Simulation summary

Q: What does r2SCAN give for InAl2N3 (space group Cc)?
A: The average atomic basin volume of indium from Bader analysis is 14.3 Å^3, the average atomic basin volume of aluminum from Bader analysis is 3.9 Å^3 and the average atomic basin volume of nitrogen from Bader analysis is 16.4 Å^3.

Q: What does r2SCAN give for antiperovskite La₃PbC?
A: The G is 42.6 GPa, the elastic modulus is 105 GPa, the Poisson ratio is 0.23, the calculated density is 7.34 g cm⁻³, the incompressibility K is 63.7 GPa and the universal anisotropy is 0.12.